First-principles data

Q: What does PET-OMAD-S (machine-learned potential) give for In3CuLa (space group Fmm2)?
A: The shear modulus (VRH average) is 28.49 GPa, the modulus of elasticity (Hill average) is 74.62 GPa, the polycrystalline Poisson's ratio ν (Hill average) is 0.310, the isotropic aggregate VP is 3.638 km/s, the transverse sound velocity vt of the polycrystalline aggregate is 1.910 km/s and the elastic-constant Debye temperature TD is 222.8 K.

Task: estimate the PET-OMat-S (machine-learned potential) result for LaNiCu2 (space group R3m).
Answer: shear modulus (VRH average) 25.84 GPa, modulus of elasticity (Hill average) 69.90 GPa, C11 137.6 GPa, C12 65.23 GPa, C13 51.08 GPa and C33 108.8 GPa

Q: What does EAM (force field) give for Ag5Cu4 (space group Fmm2)?
A: The shear modulus (VRH average) is 43.16 GPa, the modulus of elasticity (Hill average) is 116.9 GPa, the polycrystalline Poisson's ratio ν (Hill average) is 0.354, the isotropic aggregate VP is 4.399 km/s, the transverse sound velocity vt of the polycrystalline aggregate is 2.089 km/s and the elastic-constant Debye temperature TD is 285.0 K.

Q: What does PET-OMat-S (machine-learned potential) give for RbSc5Se8 (space group C2/m)?
A: The shear modulus (VRH average) is 22.54 GPa, the modulus of elasticity (Hill average) is 56.52 GPa, the highest phonon frequency at q = 0 for the cell used in the calculation is 296.5 cm⁻¹, the polycrystalline Poisson's ratio ν (Hill average) is 0.254, the isotropic aggregate VP is 4.008 km/s and the transverse sound velocity vt of the polycrystalline aggregate is 2.303 km/s.

Q: What does PET-MAD-S 1.6 (machine-learned potential) give for SnAgSiAs3 (space group P1)?
A: The shear modulus (VRH average) is 23.89 GPa, the modulus of elasticity (Hill average) is 63.11 GPa, the highest phonon frequency at q = 0 for the cell used in the calculation is 404.4 cm⁻¹, the enthalpy of mixing ΔH_mix from the Cc end members AgSn2As3 and AgSi2As3 is 1.712 meV/atom, the polycrystalline Poisson's ratio ν (Hill average) is 0.321 and the isotropic aggregate VP is 4.132 km/s.

Task: estimate the EAM (force field) result for Pt4Cu3Al (space group C2/m) (remark: doubtful: it relaxed to a cell whose proportions differ from the given one's by over 8%).
Answer: shear modulus (VRH average) 54.76 GPa, modulus of elasticity (Hill average) 150.1 GPa, C11 248.9 GPa, C12 173.4 GPa, C13 171.6 GPa and C33 214.9 GPa

Task: estimate the PET-OMat-S (machine-learned potential) result for Ni3RuSiGe (space group Pm).
Answer: shear modulus (VRH average) 55.72 GPa, modulus of elasticity (Hill average) 152.4 GPa, highest phonon frequency at q = 0 for the cell used in the calculation 394.0 cm⁻¹, enthalpy of mixing ΔH_mix from the Pmc21 end members RuNi3Ge2 and RuNi3Si2 5.925 meV/atom, polycrystalline Poisson's ratio ν (Hill average) 0.367 and isotropic aggregate VP 5.565 km/s

Q: What does DFT (PBEsol) give for Ca2CsO6I (space group R3)?
A: The shear modulus (VRH average) is 28.63 GPa, the modulus of elasticity (Hill average) is 75.81 GPa, the C11 is 119.2 GPa, the C12 is 52.28 GPa, the C13 is 47.56 GPa and the C33 is 113.5 GPa.

Task: estimate the PET-MAD-S 1.6 (machine-learned potential) result for BiPt4Sb3Se4 (space group Cm).
Answer: shear modulus (VRH average) 23.80 GPa, modulus of elasticity (Hill average) 65.74 GPa, highest phonon frequency at q = 0 for the cell used in the calculation 200.4 cm⁻¹, enthalpy of mixing ΔH_mix from the Pmn21 end members PtSbSe and PtBiSe -0.297 meV/atom, polycrystalline Poisson's ratio ν (Hill average) 0.381 and isotropic aggregate VP 3.516 km/s

Task: estimate the SG4 result for InAlO2 (space group I4mm).
Answer: shear modulus (VRH average) 34.83 GPa, modulus of elasticity (Hill average) 94.52 GPa, enthalpy of mixing ΔH_mix from the I4/mmm end members InO and AlO -35.05 meV/atom and polycrystalline Poisson's ratio ν (Hill average) 0.357

Task: estimate the MACE-MPA-0 (machine-learned potential) result for Bi3La4Te (space group I4/mmm).
Answer: shear modulus (VRH average) 27.84 GPa, modulus of elasticity (Hill average) 70.21 GPa, C11 117.3 GPa, C12 15.03 GPa, C13 14.83 GPa and C33 116.8 GPa

Q: What does DFT (PBEsol) give for MgTiNi2Sb2 (space group I-42d)?
A: The shear modulus (VRH average) is 70.07 GPa, the modulus of elasticity (Hill average) is 175.2 GPa, the C11 is 208.9 GPa and the C12 is 72.82 GPa.